Computed values

compound & space group & theory & result \\
\hline
Mo2Rh3Ir3 & Pm & r²SCAN & partial DOS of Mo 4d states at E_F per eV and Mo atom 0.69; partial DOS of Rh 4d states at E_F per eV and Rh atom 0.66; partial DOS of Ir 5d states at E_F per eV and Ir atom 0.57 \\
tetragonal Y2AsSe & I4_1/amd & r²SCAN & partial DOS of Y 4d states at E_F per eV and Y atom 0.55; partial DOS of As 4s states at E_F per eV and As atom 0.003; partial DOS of As 4p states at E_F per eV and As atom 0.081; partial DOS of Se 4p states at E_F per eV and Se atom 0.062 \\